tetragonal C24H20Si (#114), +1% (110) biaxial strain, out-of-plane dimension fixed by r²SCAN50 => theoretical E_gap 7.56 eV
orthorhombic carbon diselenide (#64), at 3 GPa by r²SCAN+D3(BJ) => theoretical E_gap 1.43 eV
tetragonal PbHgZnTe3 (#107) by HSE06 hybrid DFT => theoretical E_gap 0.00 eV
Nb2CoZn (P4/mmm) by vdW-DF => theoretical E_gap 0.00 eV